First-principles data

compound  space group  functional  valence-band separation E_v1 − E_v2 [eV]
MoWZrO8  #156  r2SCAN+rVV10  0.00
Cs5H4Br  C2/m  r2SCAN+rVV10  0.09
C5H5Br3GaN  #14  r2SCAN+rVV10  0.00
AuFr2SbCl6  #225  r2SCAN+rVV10  0.98